{"formula": "cubic Mn2 O7 Sc2", "sg": "Fd-3m", "case": "titanium atom occupying a scandium lattice site (Ti_{Sc}), on 1 of 8 sublattice sites", "xc": "r2SCAN meta-GGA", "lattice constant a [Å]": 9.600, "doped-site bond distance d_avg, averaged over the 8 nearest neighbours [Å]": 2.253, "volumetric strain based on volume per atom [%]": 0.732}
{"formula": "A15 V3Pd", "sg": "Pm-3n", "case": "silver atom occupying a palladium lattice site (Ag_{Pd}), on 1 of 8 sublattice sites", "xc": "r2SCAN meta-GGA", "lattice constant a [Å]": 4.788, "doped-site bond distance d_avg, averaged over the 12 nearest neighbours [Å]": 2.701, "volumetric strain based on volume per atom [%]": 0.471}
{"formula": "cubic rhenium(VI) oxide", "sg": "Pm-3m", "case": "bromine atom occupying an oxygen lattice site (Br_{O}), on 1 of 24 sublattice sites", "xc": "r2SCAN meta-GGA", "lattice constant a [Å]": 3.746, "doped-site bond distance d_avg, averaged over the 2 nearest neighbours [Å]": 2.418, "volumetric strain based on volume per atom [%]": -0.042}
{"formula": "tetragonal Bi1 Ca1 Cu1", "sg": "P4/nmm", "case": "tin atom occupying a bismuth lattice site (Sn_{Bi}), on 1 of 8 sublattice sites", "xc": "r2SCAN meta-GGA", "lattice constant a [Å]": 4.548, "c lattice constant [Å]": 7.040, "doped-site bond distance d_avg, averaged over the 4 nearest neighbours [Å]": 2.641, "volumetric strain based on volume per atom [%]": -0.417}
{"formula": "orthorhombic Ir2 Np1 Si2", "sg": "Cmme", "xc": "DFT (PBEsol)", "remark": "not the ground state", "lattice constant a [Å]": 5.771, "cell parameter along the b axis [Å]": 5.773, "c lattice constant [Å]": 9.816}
{"formula": "wurtzite BP", "case": "Zn substitutional on B, 1 out of 36", "xc": "r2SCAN meta-GGA", "lattice constant a [Å]": 3.205, "c lattice constant [Å]": 5.329, "doped-site bond distance d_avg, averaged over the 4 nearest neighbours [Å]": 2.178, "volumetric strain based on volume per atom [%]": 1.534}
{"formula": "trigonal La2 Pd1 Pt3 Sn2", "sg": "P3m1", "xc": "r2SCAN meta-GGA", "lattice constant a [Å]": 4.615, "c lattice constant [Å]": 9.615, "density [g/cm3]": 11.30, "mean NN distance [Å]": 2.850, "minimum nearest-neighbour distance [Å]": 2.740}
{"formula": "Pt2Si", "sg": "P-62m", "case": "Ge substituting for Si (site 1 of 2), 11.1% Ge", "xc": "DFT (PBEsol)", "lattice constant a [Å]": 6.525, "c lattice constant [Å]": 3.536, "doped-site bond distance d_avg, averaged over the 9 nearest neighbours [Å]": 2.557, "volumetric strain based on volume per atom [%]": 0.835}
{"formula": "ZrSi2", "sg": "Cmcm", "case": "Sc substituting for Zr, 25% Sc", "xc": "r2SCAN meta-GGA", "lattice constant a [Å]": 3.697, "cell parameter along the b axis [Å]": 14.88, "c lattice constant [Å]": 3.658, "doped-site bond distance d_avg, averaged over the 10 nearest neighbours [Å]": 2.810, "volumetric strain based on volume per atom [%]": 0.099}
{"formula": "Sc3Au2CuZn3", "sg": "P31m", "xc": "r2SCAN meta-GGA", "lattice constant a [Å]": 7.051, "c lattice constant [Å]": 3.638}
{"formula": "monoclinic Ca3 La1 O12 Ti4", "sg": "Pm", "case": "vanadium atom occupying a titanium lattice site (site 2 of 2), on 1 of 8 sublattice sites", "xc": "r2SCAN meta-GGA", "lattice constant a [Å]": 5.425, "cell parameter along the b axis [Å]": 7.697, "c lattice constant [Å]": 5.478, "doped-site bond distance d_avg, averaged over the 6 nearest neighbours [Å]": 1.999, "volumetric strain based on volume per atom [%]": -0.253}
{"formula": "rhombohedral potassium niobium oxide", "sg": "R3m", "case": "scandium atom occupying a niobium lattice site (Sc_{Nb}), on 1 of 7 sublattice sites", "xc": "DFT (PBEsol)", "lattice constant a [Å]": 5.679, "c lattice constant [Å]": 6.962, "doped-site bond distance d_avg, averaged over the 6 nearest neighbours [Å]": 2.090, "volumetric strain based on volume per atom [%]": 1.039}